Calculated properties

* C₄H₁₂N₂S₂Zn in C2/c, monoclinic: r²SCAN+rVV10 mean atoms-in-molecules (AIM) basin volume for N 13.6 Å³, mean atoms-in-molecules (AIM) basin volume for H 5.7 Å³, mean atoms-in-molecules (AIM) basin volume for Zn 13.5 Å³, mean atoms-in-molecules (AIM) basin volume for C 8.4 Å³, mean atoms-in-molecules (AIM) basin volume for S 30.5 Å³
* PdZnAl₃ in Cmce, orthorhombic: r2SCAN meta-GGA mean atoms-in-molecules (AIM) basin volume for Pd 30.0 Å³, mean atoms-in-molecules (AIM) basin volume for Zn 16.7 Å³, mean atoms-in-molecules (AIM) basin volume for Al 11.0 Å³